{"formula": "chalcopyrite-type CuN2P", "case": "-3.6% [001] uniaxial strain, lateral dimensions fixed", "xc": "DFT (PBEsol)", "lowest optical phonon at the zone centre (negative if imaginary) [cm⁻¹]": 117.8, "mean electronic relative permittivity": 6.799, "long-wavelength refractive index (mean over directions)": 2.608, "birefringence (extraordinary less ordinary index)": -0.062}
{"formula": "MnPd5", "sg": "P4/mmm, No. 123", "xc": "DFT (PBEsol)", "remark": "not the ground state", "lowest optical phonon at the zone centre (negative if imaginary) [cm⁻¹]": 74.48}
{"formula": "Ta3Te", "sg": "Pm-3n, No. 223", "xc": "SevenNet-l3i5 (machine-learned potential)", "lowest optical phonon at the zone centre (negative if imaginary) [cm⁻¹]": 77.75}
{"formula": "Cu2POF5", "sg": "Imm2", "xc": "DFT (PBEsol)", "lowest optical phonon at the zone centre (negative if imaginary) [cm⁻¹]": -151.4}
{"formula": "C6Si3Ta2Zr", "sg": "P3m1, No. 156", "xc": "r2SCAN meta-GGA", "lowest optical phonon at the zone centre (negative if imaginary) [cm⁻¹]": 26.13}
{"formula": "NZr", "sg": "P-62m, No. 189", "case": "+1.2% (0001) biaxial strain", "xc": "HSE06 hybrid DFT", "lowest optical phonon at the zone centre (negative if imaginary) [cm⁻¹]": 123.8}
{"formula": "Cd4HgSeTe4", "sg": "I-4, No. 82", "case": "uniaxial strain ε = +1.2% along [110]", "xc": "r2SCAN meta-GGA", "lowest optical phonon at the zone centre (negative if imaginary) [cm⁻¹]": 31.88}
{"formula": "BiIn4Sb3", "sg": "I4mm, No. 107", "xc": "DFT-LDA", "remark": "doubtful: it relaxed to a cell whose proportions differ from the given one's by over 8%", "lowest optical phonon at the zone centre (negative if imaginary) [cm⁻¹]": 31.81}
{"formula": "HfSi2W", "sg": "Imm2, No. 44", "xc": "SevenNet-l3i5 (machine-learned potential)", "lowest optical phonon at the zone centre (negative if imaginary) [cm⁻¹]": -63.55}
{"formula": "LiIn2SbTe2", "sg": "I-4m2", "case": "+1.5% biaxial strain in the (110) plane, other dimensions held", "xc": "HSE06 hybrid DFT", "lowest optical phonon at the zone centre (negative if imaginary) [cm⁻¹]": 42.41}
{"formula": "Li2TeIBr5", "sg": "Cm", "case": "+1% uniaxial strain along [100]", "xc": "PET-OMat-S+D3(BJ) (machine-learned potential)", "lowest optical phonon at the zone centre (negative if imaginary) [cm⁻¹]": 59.53}
{"formula": "K2Li2SeTe", "sg": "P4mm, No. 99", "case": "+2.4% [110] uniaxial strain, lateral dimensions fixed", "xc": "DFT-LDA", "lowest optical phonon at the zone centre (negative if imaginary) [cm⁻¹]": 80.32, "mean electronic relative permittivity": 4.448, "long-wavelength refractive index (mean over directions)": 2.109}